## ScTi2BiO6 (#107)
PET-OMat-S (machine-learned potential) results
remark: without LO-TO splitting
highest-frequency Γ mode without LO–TO splitting: 795 cm⁻¹

## SiSn (#216)
PET-OMat-S (machine-learned potential) results
remark: without LO-TO splitting
highest-frequency Γ mode without LO–TO splitting: 337 cm⁻¹

## Cs2AuAs (Cmcm)
SevenNet-0 (machine-learned potential) results
remark: without LO-TO splitting
highest-frequency Γ mode without LO–TO splitting: 185 cm⁻¹

## LiInGa4Se8 (#111)
GGA-PBEsol results
remark: without LO-TO splitting
highest-frequency Γ mode without LO–TO splitting: 365 cm⁻¹